Simulation summary

## HgPbSSe (P3m1)
PET-MAD-S 1.6 (machine-learned potential) results
E_form: -0.44 eV per atom